At the DFT (LDA) level, anatase TiO₂ with 4 Ti replaced by Hf in a supercell of 8 formula units (one quasi-random cell, stress-free, space group P21, the ideal anatase cell's axes a ≤ b) (remark: the same calculation in PBEsol on the r2SCAN+rVV10 structure missed its lab check) shows an optical permittivity along a of 5.45, an optical permittivity along b of 5.45 and an optical permittivity along c of 4.99.
At the HSE06+rVV10 on r2SCAN+rVV10 geometries level, free-standing monolayer 1H-MoS₂ with three empty S columns encircling one ring and one adsorbed Ni atom (where it lands, in a periodic sheet of 75 atoms) shows a highest filled level relative to the vacuum (on the atom's side) of -5.97 eV and a lowest empty level relative to the vacuum (on the atom's side) of -5.10 eV.
At the HSE06 ΔSCF on r2SCAN geometries level, an O atom (neighbours In at 2.08 Å (which has 4 O), In at 2.18 Å (5 O), In at 2.28 Å (6 O), In at 2.33 Å (5 O); 2.65 Å from the defect) at an O vacancy (charge +2; the missing O was bonded to 3 In and 1 Ga; nearest metals In at 1.7 Å, Ga at 2.5 Å, In at 2.5 Å, In at 2.6 Å and Zn at 3.0 Å) in amorphous InGaZnO₄ with a low mass density of 5.53 g cm⁻³ (remark: not checked against measurements; a learned potential made the glass; includes a lasting rearrangement of the glass; without the cell's charged background, about 0.2 eV higher per unit of positive charge) shows a core-level O 1s binding-energy shift (relative to its element's mean in the defect-free film) of -0.08 eV.
At the HSE06 on r2SCAN geometries level, an O atom (bonded to 3 In and 1 Ga; 3.35 Å from the defect) at interstitial H (charge +1; as a hydroxyl; nearest metals Ga at 2.4 Å, In at 2.7 Å, Ga at 3.0 Å, Ga at 3.0 Å and In at 3.1 Å) in amorphous In-Ga mixed oxide with a molar In-to-Ga ratio of 1:1 (remark: such values missed their lab check; a learned potential made the glass) shows a quadrupole coupling C_Q of ¹⁷O of -2.79 MHz.
According to DFT-PBEsol, the polar Pca2₁ phase of ZrO₂ with 6.25 cat.% Sn (stress-free, one quasi-random Zr30Sn2O64 cell) (remark: not checked against measurements) has a mean optical permittivity of 5.50.
At the DFT-PBEsol level, monoclinic (P21/c) HfO2 with La on 6.25% of the cation sites and Mo on 3.12% of the cation sites (stress-free, one quasi-random Hf29La2MoO64 cell) (remark: not checked against measurements) shows a shortest edge of the pseudocubic cell of 5.134 Å, a middle edge of the pseudocubic cell of 5.208 Å and a longest edge of the pseudocubic cell of 5.303 Å.
At the DFT (r2SCAN) level, the B-H pair (B_Ga–Hᵢ) in hexagonal GaN (charge +1, atom: N with 1 H at 1.01 Å and 3 Ga at 1.94 to 1.95 Å, 1.0 Å from the defect) shows a Bader charge of N (ground state) of -1.48 e and a change in the Bader charge of N (from the perfect crystal) of 0.13 e.
According to HSE06//r2SCAN+rVV10, the removal of one surface atom as GeCl(g) on Ge(100)-p(2×2) + 1.6 Cl/nm², adsorbed on the bare buckled-dimer surface (1.28 nm² cell) (remark: not checked against measurements; an upper bound) has a removal energy (at the easiest site found, with any ligands taken from the surface) of 4.28 eV.
According to ωB97M-V//ωB97X-D3(BJ), the electron-induced cleavage of a free Rh(CO)₂ molecule into neutral Rh(CO), the CO⁺ fragment ion and 2 outgoing electrons (remark: not checked against measurements) has a thermochemical threshold energy at 0 K of 15.45 eV.
According to DFT (LDA), polar orthorhombic (Pca21) HfO2 with Ba on 9.38% of the cation sites and compensating vacancies on 4.69% of the O sites (stress-free, one quasi-random Hf29Ba3O61 cell) (remark: not checked against measurements; a more distorted form of the stress-free polar phase is lower) has a Hill bulk modulus of 186 GPa and a Hill shear modulus of 92 GPa.
At the transition-state theory on optB88-vdW//r2SCAN+rVV10 level, the reaction O-H* + Ru(tmm)(CO)3 → O-Ru(CO)3(tmm·H)* (Ru(tmm)(CO)3 = tricarbonyl(trimethylenemethane)ruthenium) at a full inhibitor layer of acetylacetone (enol) (bound by Hacac + OH* → C5H7O2* + H2O; 3.0 per nm²) on hydroxylated (-111) surface of monoclinic ZrO₂, with 4.5 bridging OH groups per nm² (1.33 nm² cell, gas at 10 Pa) (remark: not checked against measurements; from a constrained structure, not a true saddle; the final products' energy is unknown; with estimated vibrations) shows a log10 of the net rate per site in s⁻¹, ignoring competing reactions (150 °C) of -34.7, a log10 of the net rate per site in s⁻¹, ignoring competing reactions (250 °C) of -28.2 and a log10 of the net rate per site in s⁻¹, ignoring competing reactions (350 °C) of -23.7.
At the rev-vdW-DF2 level, SiHCl₃(ads) → SiCl₃(ads) + H(ads) on the Rh(211) surface (remark: it probably has a faster way to split; further bonds break past the saddle) shows a Si-H distance in the transition state (breaking bond) of 1.59 Å, a magnitude of the transition state's imaginary frequency (rigid slab) of 108 cm-1, a net Bader charge on the adsorbate in the transition state of -0.07 e and a zero-point correction to the forward barrier of -0.08 eV.
According to LC-ωPBE-D3(BJ)/SMD//B3LYP-D4, the aqueous cleavage of the Si-N bond of Si(OH)3-NH2 (a cluster model of silicon nitride) by OH⁻ (4 further explicit waters, etchant at 1 mol/L, associative path) (remark: this method missed its lab check) has a Gibbs energy of the fourth transition state relative to the separated reactants (Si-N breaks, 25 °C) of -5.9 kJ/mol and a Gibbs energy of the product complex relative to the separated reactants (25 °C) of -45.2 kJ/mol.
According to PBEsol + Boltzmann transport with a constant mean free path, ZrPtGe [Pnma] (r2SCAN structure, axes b < a < c) (remark: the same calculation in r2SCAN missed its lab check; its Fermi surface is small, so slight doping could change this greatly) has an ordinary weak-field Hall coefficient at 295 K (negative if electron-like) (field along a) of -166 ×10⁻¹⁰ m³/C, an ordinary weak-field Hall coefficient at 295 K (negative if electron-like) (field along b) of 48.6 ×10⁻¹⁰ m³/C, an ordinary weak-field Hall coefficient at 295 K (negative if electron-like) (field along c) of 101 ×10⁻¹⁰ m³/C and an ordinary weak-field Hall coefficient at 295 K (negative if electron-like) (averaged over directions) of -5.29 ×10⁻¹⁰ m³/C.
According to RPBE//rev-vdW-DF2, CO₂* → CO* + O* on Ru(0001) with 5.9 × 10¹⁴ O atoms/cm² present beforehand (1.02 nm² cell) (remark: the barrier may be too high, as the path starts above the reactants' lowest state) has a reverse activation barrier from the separately adsorbed products of 1.57 eV and an energy of the transition state relative to the gas-phase reactant of 1.35 eV.
At the DFT (r2SCAN) level, a substitutional Pd impurity at the Si site (Pd_Si) in alpha-quartz SiO₂ (net spin 1 μB at charge -1 and 0 μB at charge -2, in a metastable form at charge -2) (remark: a lower electronic state was found; one vibration describes it poorly; a lower state was found; such values missed their lab check) shows a Huang Rhys factor (charge -1, from the geometry of charge -2) of 56, an effective phonon energy (charge -1, along the -1/-2 configuration coordinate) of 17 meV, a Huang Rhys factor (charge -2, from the geometry of charge -1) of 44, an effective phonon energy (charge -2, along the -1/-2 configuration coordinate) of 21 meV and an emission width at 0 K (hole capture at charge -2) of 0.51 eV.